With DFT-r2SCAN, we obtain for lutetium nickel borocarbide [No. 139] a formation energy of -0.55 eV per atom.
With r2SCAN+rVV10, we obtain for the ZnSiN₂ (010)/ferroelectric orthorhombic ZrO₂ (100) interface a work of separation of 3.31 J/m², a shortest distance across of 1.65 Å and an interface dipole of 0.0902 eV.